Computed values

Task: estimate the DFT (r2SCAN) result for a (001)-oriented surface of Co2P (dicobalt phosphide) [P-6].
Answer: surface formation energy 2.0 J m-2

Task: estimate the r²SCAN+rVV10 result for a (102)-oriented BeHgSe2 surface [I-42d].
Answer: surface formation energy 0.5 J m-2

Task: estimate the DFT (r2SCAN) result for a (0001)-oriented InScSe2 surface [R-3m] (remark: may be polar).
Answer: surface formation energy 0.5 J m-2

Task: estimate the DFT (r2SCAN) result for a (213)-oriented AgPd2Mg surface [I4/mmm].
Answer: surface formation energy 1.4 J m-2

Q: What does r²SCAN+rVV10 give for a (100)-oriented VCu2Te2 surface [I-42d]?
A: The surface formation energy is 0.5 J m-2.

Q: What does DFT (r2SCAN) give for the (10-14) surface of AgCrS2 [R3m]?
A: The surface formation energy is 0.6 J m-2.

Q: What does DFT (r2SCAN) give for a (100)-oriented PbPtTi surface [F-43m] (remark: may be polar)?
A: The surface formation energy is 1.8 J m-2.

Q: What does DFT (PBEsol) give for a (30-31)-oriented WC-type osmium monoboride surface?
A: The surface formation energy is 3.6 J m-2.

Task: estimate the DFT (PBEsol) result for a (0001)-oriented Hf3Sc2BP3 surface [P63/mcm].
Answer: surface formation energy 1.9 J m-2

Task: estimate the DFT (r2SCAN) result for a (101)-oriented V3Hg2AgSr2O12 surface [I41/acd].
Answer: surface formation energy 0.7 J m-2

Task: estimate the r²SCAN+rVV10 result for the (103) surface of AgZn2AlSe4 [I-4].
Answer: surface formation energy 0.6 J m-2

Q: What does r²SCAN+rVV10 give for a (102)-oriented GaInS2 surface [P2/m]?
A: The surface formation energy is 0.7 J m-2.

Q: What does DFT (r2SCAN) give for a (11-1)-oriented Al7Ga5O17 surface [Cm]?
A: The surface formation energy is 1.3 J m-2.

Q: What does DFT (r2SCAN) give for a (100)-oriented CrNdGeO5 surface [Pbam]?
A: The surface formation energy is 1.7 J m-2.

Task: estimate the r²SCAN+rVV10 result for the (10-1) surface of Cu2ZnGaSi2P3S3 [P2] (remark: may be polar).
Answer: surface formation energy 1.0 J m-2

Task: estimate the DFT (r2SCAN) result for a (0001)-oriented Al4HfC4 surface [R-3m].
Answer: surface formation energy 1.2 J m-2

Q: What does DFT (r2SCAN) give for the (30-1) surface of Hg3Be4Te7 [C2]?
A: The surface formation energy is 0.3 J m-2.

Q: What does DFT (r2SCAN) give for a (100)-oriented Ca3BSb surface [Pm-3m]?
A: The surface formation energy is 0.6 J m-2.

Q: What does DFT (r2SCAN) give for a (001)-oriented Nb9Bi2O7 surface [I4mm]?
A: The surface formation energy is 0.4 J m-2.

Q: What does DFT (r2SCAN) give for the (101) surface of Al3Te5 [P21/c]?
A: The surface formation energy is 0.3 J m-2.

Task: estimate the r²SCAN+rVV10 result for a (201)-oriented ZrTe2Br5 surface [C2/m] (remark: may be polar).
Answer: surface formation energy 0.2 J m-2

Task: estimate the DFT (r2SCAN) result for a (110)-oriented Sn3CrGaZn7ON11 surface [Pmn21] (spin-unpolarized) (remark: may be polar).
Answer: surface formation energy 1.5 J m-2

Task: estimate the DFT (r2SCAN) result for a (21-30)-oriented Mg4P6N12Te surface [P63mc] (remark: perhaps lowered by a distortion).
Answer: surface formation energy 1.3 J m-2

Q: What does DFT (r2SCAN) give for a (104)-oriented AlNbZrHf surface [Amm2]?
A: The surface formation energy is 2.1 J m-2.

Task: estimate the DFT (r2SCAN) result for a (101)-oriented ZrHfO surface [P21/c].
Answer: surface formation energy 2.1 J m-2

Task: estimate the r²SCAN+rVV10 result for the (103) surface of BaZn2As2 [Pnma] (remark: may be polar).
Answer: surface formation energy 0.9 J m-2

Q: What does r²SCAN+rVV10 give for a (11-20)-oriented SnSb2Te surface [R3m]?
A: The surface formation energy is 0.6 J m-2.

Task: estimate the DFT (r2SCAN) result for a (130)-oriented surface of AgBO2 (silver metaborate) [Cc] (remark: may be polar).
Answer: surface formation energy 0.6 J m-2

Task: estimate the r²SCAN+rVV10 result for a (12-1)-oriented Sn2Ag2Te3 surface [P21/c] (remark: perhaps lowered by a distortion).
Answer: surface formation energy 0.4 J m-2

Task: estimate the r²SCAN+rVV10 result for a (011)-oriented InZnKAs2 surface [Pnma].
Answer: surface formation energy 0.6 J m-2

Q: What does r²SCAN+rVV10 give for a (0001)-oriented SnBa2SbO6 surface [R3m]?
A: The surface formation energy is 0.7 J m-2.

Q: What does DFT (r2SCAN) give for a (212)-oriented MoTa surface [P4/nmm]?
A: The surface formation energy is 3.2 J m-2.